Simulation summary

According to PBEsol + Boltzmann transport with a constant mean free path, SrHg3 (space group P63/mmc) (r2SCAN structure) (remark: the same calculation in r2SCAN missed its lab check) has a 295 K Hall concentration (unsigned, from the mean Hall coefficient) of 3.70 ×10²² cm⁻³ and a carrier Hall mobility normalised to a mean free path of 1 nm at 295 K of 1.22 cm2/V·s.
According to HSE06 + Boltzmann transport with a constant mean free path, Pt₅Ga₃ (space group No. 65) (r2SCAN structure, axes c < a < b) (remark: the same calculation in r2SCAN missed its lab check; the lattice has imaginary phonons at 295 K in one or more functionals; so anisotropic that a polycrystal's value can lie far from the mean) has a 295 K Hall concentration (unsigned, from the mean Hall coefficient) of 2.24 ×10²² cm⁻³ and a carrier Hall mobility normalised to a mean free path of 1 nm at 295 K of 1.91 cm2/V·s.
According to r²SCAN + Boltzmann transport with a constant mean free path, hcp Hf (r2SCAN structure) (remark: this method missed its lab check; the bands' parts of the mean Hall coefficient nearly cancel, so unequal scattering could change even its sign) has a 295 K Hall concentration (unsigned, from the mean Hall coefficient) of 4.43 ×10²² cm⁻³ and a carrier Hall mobility normalised to a mean free path of 1 nm at 295 K of 1.00 cm2/V·s.
According to PBEsol + Boltzmann transport with a constant mean free path, K₃Au₅In (space group No. 74) (r2SCAN structure, axes a < c < b) (remark: the same calculation in r2SCAN missed its lab check) has a 295 K Hall concentration (unsigned, from the mean Hall coefficient) of 0.495 ×10²² cm⁻³ and a carrier Hall mobility normalised to a mean free path of 1 nm at 295 K of 3.38 cm2/V·s.
At the HSE06 + Boltzmann transport with a constant mean free path level, skutterudite RhP₃ (r2SCAN structure) (remark: the same calculation in r2SCAN missed its lab check; its Fermi surface is small, so slight doping could change this greatly; the mean Hall coefficient's sign depends on the scattering that is assumed) shows a 295 K Hall concentration (unsigned, from the mean Hall coefficient) of 0.0190 ×10²² cm⁻³ and a carrier Hall mobility normalised to a mean free path of 1 nm at 295 K of 3.16 cm2/V·s.
According to r²SCAN + Boltzmann transport with a constant mean free path, Pd2Sn (space group Pnma) (r2SCAN structure, axes b < a < c) (remark: this method missed its lab check) has a 295 K Hall concentration (unsigned, from the mean Hall coefficient) of 5.74 ×10²² cm⁻³ and a carrier Hall mobility normalised to a mean free path of 1 nm at 295 K of 0.770 cm2/V·s.
According to r²SCAN + SOC + Boltzmann transport with a constant mean free path, Ba₅Sn₃ (space group No. 140) (r2SCAN structure) (remark: the same calculation in r2SCAN missed its lab check; its Fermi surface is small, so slight doping could change this greatly; so anisotropic that a polycrystal's value can lie far from the mean) has a 295 K Hall concentration (unsigned, from the mean Hall coefficient) of 0.261 ×10²² cm⁻³ and a carrier Hall mobility normalised to a mean free path of 1 nm at 295 K of 1.31 cm2/V·s.
At the PBEsol + Boltzmann transport with a constant mean free path level, HfAg (space group No. 129) (r2SCAN structure) (remark: the same calculation in r2SCAN missed its lab check) shows a 295 K Hall concentration (unsigned, from the mean Hall coefficient) of 6.40 ×10²² cm⁻³ and a carrier Hall mobility normalised to a mean free path of 1 nm at 295 K of 0.731 cm2/V·s.
According to PBEsol + Boltzmann transport with a constant mean free path, Zr2PdSb3 (space group P-4m2) (r2SCAN structure) (remark: the same calculation in r2SCAN missed its lab check; so anisotropic that a polycrystal's value can lie far from the mean) has a 295 K Hall concentration (unsigned, from the mean Hall coefficient) of 1.76 ×10²² cm⁻³ and a carrier Hall mobility normalised to a mean free path of 1 nm at 295 K of 1.82 cm2/V·s.
According to PBEsol + Boltzmann transport with a constant mean free path, Ca₆Cu₂Sn₇ (space group No. 12) (r2SCAN structure, axes b < c < a) (remark: the same calculation in r2SCAN missed its lab check; so anisotropic that a polycrystal's value can lie far from the mean) has a 295 K Hall concentration (unsigned, from the mean Hall coefficient) of 0.607 ×10²² cm⁻³ and a carrier Hall mobility normalised to a mean free path of 1 nm at 295 K of 3.59 cm2/V·s.
According to LAK + Boltzmann transport with a constant mean free path, eta-AuSn₄ (space group No. 68) (r2SCAN structure, axes c < a < b) (remark: the same calculation in r2SCAN missed its lab check) has a 295 K Hall concentration (unsigned, from the mean Hall coefficient) of 6.71 ×10²² cm⁻³ and a carrier Hall mobility normalised to a mean free path of 1 nm at 295 K of 0.610 cm2/V·s.
At the r²SCAN + Boltzmann transport with a constant mean free path level, Ti2Cd (space group I4/mmm) (r2SCAN structure) (remark: this method missed its lab check) shows a 295 K Hall concentration (unsigned, from the mean Hall coefficient) of 2.04 ×10²² cm⁻³ and a carrier Hall mobility normalised to a mean free path of 1 nm at 295 K of 1.58 cm2/V·s.
At the PBEsol + Boltzmann transport with a constant mean free path level, MgZn2-type KAu₂ (r2SCAN structure) (remark: the same calculation in r2SCAN missed its lab check) shows a 295 K Hall concentration (unsigned, from the mean Hall coefficient) of 2.93 ×10²² cm⁻³ and a carrier Hall mobility normalised to a mean free path of 1 nm at 295 K of 1.04 cm2/V·s.
At the LAK + Boltzmann transport with a constant mean free path level, Ca₅Pt₃ (space group No. 140) (r2SCAN structure) (remark: the same calculation in r2SCAN missed its lab check) shows a 295 K Hall concentration (unsigned, from the mean Hall coefficient) of 4.90 ×10²² cm⁻³ and a carrier Hall mobility normalised to a mean free path of 1 nm at 295 K of 0.373 cm2/V·s.
According to HSE06 + Boltzmann transport with a constant mean free path, SrSnP (space group No. 129) (r2SCAN structure) (remark: the same calculation in r2SCAN missed its lab check; without dispersion, so weakly bound layers or chains may lie too far apart; so anisotropic that a polycrystal's value can lie far from the mean) has a 295 K Hall concentration (unsigned, from the mean Hall coefficient) of 2.41 ×10²² cm⁻³ and a carrier Hall mobility normalised to a mean free path of 1 nm at 295 K of 0.980 cm2/V·s.
At the r²SCAN + Boltzmann transport with a constant mean free path level, NaTl-type LiCd (r2SCAN structure) (remark: this method missed its lab check) shows a 295 K Hall concentration (unsigned, from the mean Hall coefficient) of 9.45 ×10²² cm⁻³ and a carrier Hall mobility normalised to a mean free path of 1 nm at 295 K of 0.652 cm2/V·s.